We ran DFT (r2SCAN) on a (10-10)-oriented surface of hexagonal AlCu5 [No. 189] (7.6 Å film) and found that its E_vac − EF is 4.5 eV.

When a Sb(S) center (next to 2 Sn and 1 Zr) in a sheet of SnZrS2Te2 (1 in 12) is calculated with SOGGA (remark: doubtful), the E_vac − EF is 5.3 eV.

We ran DFT (r2SCAN) on the (101) surface of Zr4AuGe [P4/mcc] (6.3 Å film) and found that its E_vac − EF is 3.5 eV.

We ran HSE12s+SOC on a 2D sheet of monoclinic ScTeSe4 [No. 12] (2 layers) (remark: doubtful) and found that its E_vac − EF is 6.1 eV.

When a (100)-oriented surface of orthorhombic AuYMg2 [No. 63] (10.9 Å film) is calculated with DFT (r2SCAN), the E_vac − EF is 3.5 eV.

When the (110) surface of LaRhP [I41md] (4.3 Å film) is calculated with optB88-vdW, the E_vac − EF is 3.2 eV.

We ran hybrid DFT (HSE06) on a (100)-oriented surface of tetragonal PdCa2H4 [No. 139] (8.8 Å film) (remark: doubtful) and found that its E_vac − EF is 3.4 eV.

When a (110)-oriented surface of tetragonal Zn4Pt5Fe [No. 123] (6.0 Å film) is calculated with HISS, the E_vac − EF is 4.7 eV.

When a (001)-oriented surface of tetragonal Sn4AgSb5 [No. 139] (15.0 Å film) is calculated with SOGGA (remark: doubtful), the E_vac − EF is 4.3 eV.

When the (100) surface of SrNi4P2 [Cmmm] (9.7 Å film) is calculated with DFT (r2SCAN), the E_vac − EF is 4.1 eV.

We ran TM on a (100)-oriented surface of tetragonal RuHf2Si2 [No. 127] (15.6 Å film) and found that its E_vac − EF is 4.2 eV.

When the (0001) surface of Zr2CuZn6 [P-3m1] (11.0 Å film) is calculated with r²SCAN+SOC, the E_vac − EF is 4.5 eV.

We ran hybrid DFT (HSE06) on a (110)-oriented surface of cubic RhIrMnHf [No. 216] (8.9 Å film) and found that its E_vac − EF is 4.3 eV.

When a (001)-oriented surface of monoclinic CuHf2Ge [No. 11] (14.0 Å film) is calculated with hybrid DFT (HSE06), the E_vac − EF is 3.4 eV.

We ran DFT (PBEsol) on a (11-20)-oriented surface of trigonal GaYGe [No. 156] (4.1 Å film) and found that its E_vac − EF is 4.3 eV.

We ran r²SCAN+rVV10 on a (100)-oriented surface of orthorhombic SnMgSr [No. 62] (4.0 Å film) and found that its E_vac − EF is 3.2 eV.